Calculated properties

Ag₆SnSb (P4/mmm), neutral vacancy on the Sn sublattice, 32-atom cell
functional: DFT (r2SCAN)
average outward breathing displacement of the defect's nearest neighbours: -0.058 Å
largest host-atom relaxation distance: 0.125 Å

Sn4Ge3Si3 (Cm), neutral Si vacancy (site 1 of 3), 30-atom cell
functional: DFT (r2SCAN)
average outward breathing displacement of the defect's nearest neighbours: -0.510 Å
largest host-atom relaxation distance: 1.692 Å

Mg₆CuGa₂ (P-62m), neutral Ga-on-Mg antisite defect (13-fold site), 27-atom cell
functional: DFT (r2SCAN)
average outward breathing displacement of the defect's nearest neighbours: -0.029 Å
largest host-atom relaxation distance: 0.053 Å

Zr₂TiAl₃ (P6₃/mmc), neutral Al-on-Ti antisite defect, 36-atom cell
functional: DFT (r2SCAN)
average outward breathing displacement of the defect's nearest neighbours: 0.009 Å
largest host-atom relaxation distance: 0.035 Å

YScN₂ (Pmm2), neutral Sc-on-Y antisite defect (site 3 of 4), 32-atom cell
functional: DFT (r2SCAN)
average outward breathing displacement of the defect's nearest neighbours: -0.058 Å
largest host-atom relaxation distance: 0.082 Å

Ba₅Ga₂Sb (Fmmm), neutral vacancy on the Ga sublattice (site 2 of 2), 32-atom cell
functional: DFT (r2SCAN)
average outward breathing displacement of the defect's nearest neighbours: 0.265 Å
largest host-atom relaxation distance: 0.320 Å

Pt₉ZnIn₂ (P4/mmm), neutral vacancy on the Pt sublattice (site 1 of 4), 24-atom cell
functional: DFT (r2SCAN)
average outward breathing displacement of the defect's nearest neighbours: -0.046 Å
largest host-atom relaxation distance: 0.072 Å

Cs₂IrPdO₆ (P-3m1), neutral vacancy on the Cs sublattice, 30-atom cell
functional: DFT (r2SCAN)
remark: not the ground state
average outward breathing displacement of the defect's nearest neighbours: 0.011 Å
largest host-atom relaxation distance: 0.098 Å

Fe₅Al₄Si (P4/mmm), neutral Fe-on-Al antisite defect (14-fold site), 40-atom cell
functional: DFT-PBEsol
average outward breathing displacement of the defect's nearest neighbours: -0.029 Å
largest host-atom relaxation distance: 0.056 Å

Sc3Rh7P4 (C2/m), neutral Rh vacancy (site 2 of 4), 28-atom cell
functional: DFT (r2SCAN)
average outward breathing displacement of the defect's nearest neighbours: -0.050 Å
largest host-atom relaxation distance: 0.151 Å

SrBi₂Al₂O₇ (R32), neutral vacancy on the O sublattice (2-fold site), 48-atom cell
functional: hybrid DFT (HSE06)
average outward breathing displacement of the defect's nearest neighbours: -0.236 Å
largest host-atom relaxation distance: 0.236 Å

Ag₂Ti₂HfS₆ (P-31m), neutral vacancy on the S sublattice, 33-atom cell
functional: DFT (r2SCAN)
average outward breathing displacement of the defect's nearest neighbours: -0.411 Å
largest host-atom relaxation distance: 1.403 Å

Sc₃Pd₂NiSn₃ (P-62m), neutral Sn-on-Pd antisite defect, 27-atom cell
functional: DFT (r2SCAN)
average outward breathing displacement of the defect's nearest neighbours: 0.128 Å
largest host-atom relaxation distance: 0.372 Å

YScAs2O8 (I-4m2), neutral As vacancy (site 2 of 2), 36-atom cell
functional: DFT (r2SCAN)
average outward breathing displacement of the defect's nearest neighbours: -0.342 Å
largest host-atom relaxation distance: 0.768 Å

YInGeS₄ (P2₁), neutral Y-on-In antisite defect, 28-atom cell
functional: DFT-PBEsol
average outward breathing displacement of the defect's nearest neighbours: -0.245 Å
largest host-atom relaxation distance: 0.965 Å

Ca₂Au₃Zn₆ (P31m), neutral Ca-on-Zn antisite defect (8-fold site), 33-atom cell
functional: DFT (r2SCAN)
average outward breathing displacement of the defect's nearest neighbours: 0.311 Å
largest host-atom relaxation distance: 0.717 Å

Ga7AlN6P2 (Cm), neutral Al-on-Ga antisite (site 6 of 7), 32-atom cell
functional: DFT (r2SCAN)
average outward breathing displacement of the defect's nearest neighbours: -0.031 Å
largest host-atom relaxation distance: 0.041 Å

Cs₂PbPdCl₆ (Fm-3m), neutral Pb-on-Pd antisite defect, 40-atom cell
functional: DFT (r2SCAN)
average outward breathing displacement of the defect's nearest neighbours: 0.151 Å
largest host-atom relaxation distance: 0.776 Å

TiRu₃Al₂ (P4/mmm), neutral Ti-on-Al antisite defect, 24-atom cell
functional: DFT (r2SCAN)
average outward breathing displacement of the defect's nearest neighbours: 0.011 Å
largest host-atom relaxation distance: 0.028 Å

BeCd₃S₂Te₂ (R3m), neutral vacancy on the Be sublattice, 32-atom cell
functional: DFT (r2SCAN)
remark: doubtful: the result may have an error that comes from the set-up or the analysis
average outward breathing displacement of the defect's nearest neighbours: -0.134 Å

Fe₃Co₄Ni₅ (P2/m), neutral Fe-on-Co antisite defect (next to 1 Co, 4 Fe and 7 Ni), 24-atom cell
functional: DFT-PBEsol
average outward breathing displacement of the defect's nearest neighbours: 0.010 Å
largest host-atom relaxation distance: 0.024 Å

SrRu₂GeAs (I4mm), neutral vacancy on the Sr sublattice, 25-atom cell
functional: DFT (r2SCAN)
average outward breathing displacement of the defect's nearest neighbours: -0.006 Å
largest host-atom relaxation distance: 0.040 Å

Sn3Ge3Si8 (R3m), neutral Ge vacancy (site 1 of 3), 42-atom cell
functional: DFT (r2SCAN)
average outward breathing displacement of the defect's nearest neighbours: -0.168 Å
largest host-atom relaxation distance: 0.363 Å

Ti₄VCrN₆ (C2/m), neutral vacancy on the Ti sublattice (site 2 of 2), 24-atom cell
functional: DFT (r2SCAN)
remark: doubtful
average outward breathing displacement of the defect's nearest neighbours: 0.077 Å
largest host-atom relaxation distance: 0.100 Å